First-principles data

CuGaS₂ (Pmn2₁); HSE06; computed direct band gap 0.80 eV; computed E_g (with SOC) 0.72 eV; computed spin-orbit-corrected direct band-gap energy 0.80 eV [experiment: CuGaS2 (chalcopyrite, I-42d): band gap = 2.38 eV (298 K); CuGaS2 (phase not stated): band gap = 2.5 eV (single crystal, approximate)]
La₂PdIn₈ (P4/mmm); r2SCAN; 5d orbital population per La atom (occupied states) 2.5; La 5d-band center vs. E_F (occupied states) -2.27 eV; 4f orbital population per La atom (occupied states) 0.1; La 4f-band center vs. E_F (occupied states) -1.18 eV; 4d orbital population per Pd atom (occupied states) 9.3; Pd 4d-band center vs. E_F (occupied states) -3.56 eV